Relaxed structures from a DFT study of NH2N adsorbed on Rh(100)

They can include metastable forms and reference structures, such as a clean host or a free molecule. Learned potentials proposed many of the starting structures, and made any amorphous part.

A slab (H2N2Rh80), relaxed in rev-vdW-DF2 with the first 48 atoms held:
84
Lattice="10.7803 0 0 0 10.7803 0 0 0 25" pbc="T T F"
Rh 0 0 6
Rh 2.695 0 6
Rh 5.39 0 6
Rh 8.085 0 6
Rh 0 2.695 6
Rh 2.695 2.695 6
Rh 5.39 2.695 6
Rh 8.085 2.695 6
Rh 0 5.39 6
Rh 2.695 5.39 6
Rh 5.39 5.39 6
Rh 8.085 5.39 6
Rh 0 8.085 6
Rh 2.695 8.085 6
Rh 5.39 8.085 6
Rh 8.085 8.085 6
Rh 1.347 1.347 7.906
Rh 4.043 1.347 7.906
Rh 6.738 1.347 7.906
Rh 9.433 1.347 7.906
Rh 1.347 4.043 7.906
Rh 4.043 4.043 7.906
Rh 6.738 4.043 7.906
Rh 9.433 4.043 7.906
Rh 1.347 6.738 7.906
Rh 4.043 6.738 7.906
Rh 6.738 6.738 7.906
Rh 9.433 6.738 7.906
Rh 1.347 9.433 7.906
Rh 4.043 9.433 7.906
Rh 6.738 9.433 7.906
Rh 9.433 9.433 7.906
Rh 0 0 9.811
Rh 2.695 0 9.811
Rh 5.39 0 9.811
Rh 8.085 0 9.811
Rh 0 2.695 9.811
Rh 2.695 2.695 9.811
Rh 5.39 2.695 9.811
Rh 8.085 2.695 9.811
Rh 0 5.39 9.811
Rh 2.695 5.39 9.811
Rh 5.39 5.39 9.811
Rh 8.085 5.39 9.811
Rh 0 8.085 9.811
Rh 2.695 8.085 9.811
Rh 5.39 8.085 9.811
Rh 8.085 8.085 9.811
Rh 1.34 1.341 11.743
Rh 4.042 1.347 11.735
Rh 6.744 1.342 11.741
Rh 9.433 1.359 11.724
Rh 1.345 4.043 11.738
Rh 4.043 4.043 11.73
Rh 6.74 4.043 11.738
Rh 9.432 4.043 11.741
Rh 1.34 6.744 11.742
Rh 4.042 6.738 11.735
Rh 6.745 6.743 11.741
Rh 9.433 6.727 11.724
Rh 1.359 9.433 11.723
Rh 4.042 9.433 11.738
Rh 6.724 9.433 11.721
Rh 9.434 9.433 11.685
Rh 2.696 0.001 13.556
Rh 5.39 0.001 13.555
Rh 0.002 2.693 13.556
Rh 2.695 2.694 13.556
Rh 5.39 2.693 13.556
Rh 8.083 2.692 13.556
Rh 0.002 5.393 13.556
Rh 2.695 5.392 13.556
Rh 5.39 5.392 13.556
Rh 8.083 5.393 13.556
Rh 2.696 8.084 13.555
Rh 5.391 8.084 13.555
Rh 8.094 8.099 13.596
Rh 10.767 8.099 13.605
Rh 8.094 10.767 13.597
Rh 10.767 10.766 13.603
N 9.437 9.434 14.613
N 9.496 9.432 15.999
H 9.071 8.594 16.406
H 9.135 10.3 16.405

A slab (H2N2Rh80), relaxed in rev-vdW-DF2 with the first 48 atoms held:
84
Lattice="10.7803 0 0 0 10.7803 0 0 0 25" pbc="T T F"
Rh 0 0 6
Rh 2.695 0 6
Rh 5.39 0 6
Rh 8.085 0 6
Rh 0 2.695 6
Rh 2.695 2.695 6
Rh 5.39 2.695 6
Rh 8.085 2.695 6
Rh 0 5.39 6
Rh 2.695 5.39 6
Rh 5.39 5.39 6
Rh 8.085 5.39 6
Rh 0 8.085 6
Rh 2.695 8.085 6
Rh 5.39 8.085 6
Rh 8.085 8.085 6
Rh 1.347 1.347 7.906
Rh 4.043 1.347 7.906
Rh 6.738 1.347 7.906
Rh 9.433 1.347 7.906
Rh 1.347 4.043 7.906
Rh 4.043 4.043 7.906
Rh 6.738 4.043 7.906
Rh 9.433 4.043 7.906
Rh 1.347 6.738 7.906
Rh 4.043 6.738 7.906
Rh 6.738 6.738 7.906
Rh 9.433 6.738 7.906
Rh 1.347 9.433 7.906
Rh 4.043 9.433 7.906
Rh 6.738 9.433 7.906
Rh 9.433 9.433 7.906
Rh 0 0 9.811
Rh 2.695 0 9.811
Rh 5.39 0 9.811
Rh 8.085 0 9.811
Rh 0 2.695 9.811
Rh 2.695 2.695 9.811
Rh 5.39 2.695 9.811
Rh 8.085 2.695 9.811
Rh 0 5.39 9.811
Rh 2.695 5.39 9.811
Rh 5.39 5.39 9.811
Rh 8.085 5.39 9.811
Rh 0 8.085 9.811
Rh 2.695 8.085 9.811
Rh 5.39 8.085 9.811
Rh 8.085 8.085 9.811
Rh 1.337 1.344 11.732
Rh 6.735 1.348 11.735
Rh 4.036 1.353 11.717
Rh 1.349 4.043 11.724
Rh 6.739 4.031 11.727
Rh 9.438 4.024 11.723
Rh 4.04 4.053 11.723
Rh 1.366 6.739 11.729
Rh 6.739 6.722 11.724
Rh 9.449 6.727 11.705
Rh 1.346 9.436 11.735
Rh 4.046 9.45 11.736
Rh 6.739 9.42 11.747
Rh 9.428 9.444 11.733
Rh 9.415 1.328 11.752
Rh 4.069 6.767 11.761
Rh 2.686 0.012 13.549
Rh 2.693 2.7 13.55
Rh 5.377 2.711 13.542
Rh 0.003 5.386 13.548
Rh 8.096 5.368 13.543
Rh 8.152 8.007 13.507
Rh 0.016 8.075 13.545
Rh 8.082 2.69 13.556
Rh 10.777 2.692 13.554
Rh 2.699 5.39 13.553
Rh 5.396 5.378 13.558
Rh 2.694 8.092 13.56
Rh 5.41 8.052 13.647
Rh 10.765 10.776 13.561
Rh 5.32 0.042 13.653
Rh 8.081 10.692 13.719
N 6.628 10.301 14.978
N 6.298 8.989 15.429
H 7.122 8.498 15.816
H 5.556 9.047 16.141

A slab (H2N2Rh80), relaxed in rev-vdW-DF2 with the first 48 atoms held:
84
Lattice="10.7803 0 0 0 10.7803 0 0 0 25" pbc="T T F"
Rh 0 0 6
Rh 2.695 0 6
Rh 5.39 0 6
Rh 8.085 0 6
Rh 0 2.695 6
Rh 2.695 2.695 6
Rh 5.39 2.695 6
Rh 8.085 2.695 6
Rh 0 5.39 6
Rh 2.695 5.39 6
Rh 5.39 5.39 6
Rh 8.085 5.39 6
Rh 0 8.085 6
Rh 2.695 8.085 6
Rh 5.39 8.085 6
Rh 8.085 8.085 6
Rh 1.347 1.347 7.906
Rh 4.043 1.347 7.906
Rh 6.738 1.347 7.906
Rh 9.433 1.347 7.906
Rh 1.347 4.043 7.906
Rh 4.043 4.043 7.906
Rh 6.738 4.043 7.906
Rh 9.433 4.043 7.906
Rh 1.347 6.738 7.906
Rh 4.043 6.738 7.906
Rh 6.738 6.738 7.906
Rh 9.433 6.738 7.906
Rh 1.347 9.433 7.906
Rh 4.043 9.433 7.906
Rh 6.738 9.433 7.906
Rh 9.433 9.433 7.906
Rh 0 0 9.811
Rh 2.695 0 9.811
Rh 5.39 0 9.811
Rh 8.085 0 9.811
Rh 0 2.695 9.811
Rh 2.695 2.695 9.811
Rh 5.39 2.695 9.811
Rh 8.085 2.695 9.811
Rh 0 5.39 9.811
Rh 2.695 5.39 9.811
Rh 5.39 5.39 9.811
Rh 8.085 5.39 9.811
Rh 0 8.085 9.811
Rh 2.695 8.085 9.811
Rh 5.39 8.085 9.811
Rh 8.085 8.085 9.811
Rh 4.032 1.338 11.747
Rh 6.736 1.346 11.736
Rh 9.436 1.344 11.738
Rh 1.343 1.359 11.724
Rh 1.348 4.043 11.74
Rh 4.041 4.04 11.737
Rh 6.737 4.043 11.729
Rh 9.434 4.045 11.736
Rh 1.351 6.726 11.723
Rh 4.04 6.74 11.736
Rh 6.74 6.739 11.737
Rh 9.443 6.748 11.747
Rh 1.346 9.434 11.685
Rh 4.054 9.429 11.723
Rh 6.737 9.433 11.739
Rh 9.421 9.437 11.724
Rh 5.388 0 13.556
Rh 8.085 0.003 13.555
Rh 2.695 2.693 13.556
Rh 5.39 2.694 13.557
Rh 8.086 2.694 13.556
Rh 10.777 2.696 13.555
Rh 0 5.392 13.556
Rh 2.698 5.392 13.556
Rh 5.389 5.391 13.556
Rh 8.086 5.391 13.557
Rh 0.015 8.097 13.594
Rh 2.683 8.097 13.603
Rh 5.389 8.082 13.556
Rh 8.087 8.085 13.556
Rh 0.012 10.768 13.61
Rh 2.683 10.766 13.594
N 1.347 9.434 14.613
N 1.296 9.483 15.999
H 0.97 8.604 16.41
H 2.175 9.813 16.409

A slab (H2N2Rh80), relaxed in rev-vdW-DF2 with the first 48 atoms held:
84
Lattice="10.7803 0 0 0 10.7803 0 0 0 25" pbc="T T F"
Rh 0 0 6
Rh 2.695 0 6
Rh 5.39 0 6
Rh 8.085 0 6
Rh 0 2.695 6
Rh 2.695 2.695 6
Rh 5.39 2.695 6
Rh 8.085 2.695 6
Rh 0 5.39 6
Rh 2.695 5.39 6
Rh 5.39 5.39 6
Rh 8.085 5.39 6
Rh 0 8.085 6
Rh 2.695 8.085 6
Rh 5.39 8.085 6
Rh 8.085 8.085 6
Rh 1.347 1.347 7.906
Rh 4.043 1.347 7.906
Rh 6.738 1.347 7.906
Rh 9.433 1.347 7.906
Rh 1.347 4.043 7.906
Rh 4.043 4.043 7.906
Rh 6.738 4.043 7.906
Rh 9.433 4.043 7.906
Rh 1.347 6.738 7.906
Rh 4.043 6.738 7.906
Rh 6.738 6.738 7.906
Rh 9.433 6.738 7.906
Rh 1.347 9.433 7.906
Rh 4.043 9.433 7.906
Rh 6.738 9.433 7.906
Rh 9.433 9.433 7.906
Rh 0 0 9.811
Rh 2.695 0 9.811
Rh 5.39 0 9.811
Rh 8.085 0 9.811
Rh 0 2.695 9.811
Rh 2.695 2.695 9.811
Rh 5.39 2.695 9.811
Rh 8.085 2.695 9.811
Rh 0 5.39 9.811
Rh 2.695 5.39 9.811
Rh 5.39 5.39 9.811
Rh 8.085 5.39 9.811
Rh 0 8.085 9.811
Rh 2.695 8.085 9.811
Rh 5.39 8.085 9.811
Rh 8.085 8.085 9.811
Rh 1.347 1.345 11.736
Rh 4.05 1.337 11.743
Rh 9.425 1.336 11.743
Rh 6.738 1.356 11.742
Rh 1.347 4.04 11.728
Rh 4.039 4.037 11.726
Rh 6.738 4.045 11.727
Rh 9.437 4.037 11.726
Rh 1.347 6.74 11.728
Rh 4.038 6.743 11.725
Rh 6.738 6.735 11.726
Rh 9.437 6.743 11.726
Rh 1.348 9.435 11.736
Rh 4.05 9.443 11.743
Rh 6.738 9.424 11.742
Rh 9.426 9.443 11.743
Rh 5.38 2.723 13.549
Rh 8.095 2.723 13.549
Rh 5.39 5.39 13.55
Rh 8.085 5.39 13.55
Rh 5.38 8.057 13.548
Rh 8.095 8.057 13.548
Rh 0.006 0 13.562
Rh 2.689 0 13.562
Rh 0.004 2.699 13.555
Rh 2.691 2.699 13.555
Rh 2.697 5.39 13.551
Rh 10.778 5.39 13.551
Rh 0.004 8.081 13.555
Rh 2.691 8.081 13.555
Rh 5.334 0 13.678
Rh 8.141 0 13.678
N 6.737 10.774 14.991
N 6.737 10.76 16.291
H 5.849 10.748 16.794
H 7.625 10.747 16.794
